{"compound": "Ni2HfCa", "space_group": "P4/mmm", "method": "hybrid DFT (HSE06)", "density of states within about 0.4 eV of the Fermi level [states/eV per atom]": 0.456}